Computed values

r2SCAN predicts that the (30-31) face of LiHg3 (P63/mmc) has a surface energy of 0.4 J m-2. RPBE gives the (012) face of CoNi3Si4 (P21/m) (no spin) a surface energy of 1.5 J m-2. r2SCAN gives the (10-11) face of Zn3Al2SeS5 (R3) a surface energy of 0.7 J m-2. r²SCAN+rVV10 predicts that the (210) surface of SiAs4Se8 (F-43m) (remark: perhaps lowered by a distortion) has a surface energy of 0.3 J m-2. r²SCAN+rVV10 predicts that the (110) surface of Cs2SnSe3 (C2/m) (remark: perhaps lowered by a distortion) has a surface energy of 0.2 J m-2. r2SCAN predicts that the (11-21) face of LiPd (P-6m2) has a surface energy of 1.3 J m-2. r2SCAN predicts that the (110) surface of Sr2MgTeO6 (C2/m) (remark: may be polar) has a surface energy of 2.1 J m-2. r2SCAN gives the (100) face of Mg2TeO5 (C2/c) a surface energy of 1.1 J m-2. r2SCAN gives the (100) face of Ti3AlN (Pm-3m) a surface energy of 1.8 J m-2. r2SCAN predicts that the (10-11) face of Ti2SiC MAX phase has a surface energy of 2.3 J m-2. r2SCAN gives the (010) face of Ir2Si (Pnma) a surface energy of 2.4 J m-2. r2SCAN gives the (0001) face of 8H-silicon carbide (remark: may be polar) a surface energy of 4.3 J m-2. Experiment gives SiC (phase not stated) a mean surface energy of 2.8 J/m² (ceramic). r2SCAN predicts that the (111) face of WMoNiP3 (C2/m) (no spin) has a surface energy of 1.5 J m-2. r2SCAN gives the (10-10) face of Fe6Ga2Al (P-3m1) a surface energy of 1.9 J m-2. r²SCAN+rVV10 predicts that the (111) surface of Sr2Sn (Pnma) has a surface energy of 0.7 J m-2. r²SCAN+rVV10 predicts that the (310) face of CdZn3S4 (P-43m) has a surface energy of 0.9 J m-2. r2SCAN gives the (001) surface of SrCa23Ti4O32 (Cmmm) a surface energy of 0.7 J m-2. r2SCAN predicts that the (10-1) face of Sr16SbSi7O32 (P1) (remark: perhaps lowered by a distortion) has a surface energy of 0.9 J m-2. RPBE predicts that the (301) surface of BaRu4Sn6 (I-42m) has a surface energy of 0.9 J m-2. r²SCAN+rVV10 gives the (001) face of KCuSc2Se4 (Cmcm) a surface energy of 0.6 J m-2. r2SCAN gives the (411) face of Fe7Ir (Im-3m) a surface energy of 2.6 J m-2. r2SCAN gives the (001) face of Ag2ZnIn2S5 (I-42d) a surface energy of 0.6 J m-2. r²SCAN+rVV10 gives the (20-1) face of Ga2Se5 (C2) a surface energy of 0.1 J m-2. r2SCAN gives the (001) face of HfCuSi (Pnma) a surface energy of 2.1 J m-2.